The (110) surface of CaMg2Y3 [P4/mmm] (5.3 Å film) was studied in r²SCAN, where its work function equals 3.3 eV.
C₅NbTa₂V₂ [I4/mmm] was studied in optPBE-vdW, where its electronic DOS in a window of about ±0.2 eV centered on the Fermi energy equals 0.486 states/eV per atom.